SiH2(NEt2)2 adsorbed on bare Si(100), with buckled dimers (p(2×2)) (coverage 0.42 per nm², reacted: split into SiC4H12N (on Si) and C4H10N (on Si), 1 Si-N bond opened) was studied in HSE06-D3//r2SCAN+rVV10 (remark: the same calculation in r2SCAN+rVV10 missed its lab check; other products may be lower), where its reactive adsorption energy from the gas (negative if exothermic) equals -3.39 eV.
Within RPBE-D3//r2SCAN+rVV10, hexafluoroacetylacetone (enol) adsorbed on amorphous SiO2 with 4.1 Si-CH3 per nm² (coverage 0.69 per nm², reacted: C6H5O2F6 (with CH3 from the surface, on Si)) (remark: not checked against measurements; one small patch, and a learned potential made the glass; other products may be lower) is found to have a reactive adsorption energy from the gas (negative if exothermic) of -1.05 eV.
MeSO3H adsorbed on hydroxylated monoclinic HfO2(-111), with 2.3 terminal OH and 2.3 bridging OH per nm² (coverage 0.76 per nm², reacted: split into CH3SO3 (on Hf) and H (on O), 1 O-H bond opened) was studied in RPBE-D3//r2SCAN+rVV10 (remark: not checked against measurements; other products may be lower), where its reactive adsorption energy from the gas (negative if exothermic) equals -2.00 eV.